Formula	Space group	System	Functional	Remark	Highest-frequency Γ mode without LO–TO splitting [1/cm]
Ti₄CN₃	P2/m	-	GGA-PBEsol	without LO-TO splitting	746
W3As4	I4/mmm	-	SevenNet-0 (machine-learned potential)	doubtful: it relaxed to a cell whose proportions differ from the given one's by over 8%; without LO-TO splitting	227
Nb₄RuAlC₂	P6̄m2	-	GGA-PBEsol	without LO-TO splitting	652
Ag8Al	I4/mmm	+1.5% biaxial strain in the (110) plane	SevenNet-l3i5 (machine-learned potential)	without LO-TO splitting	169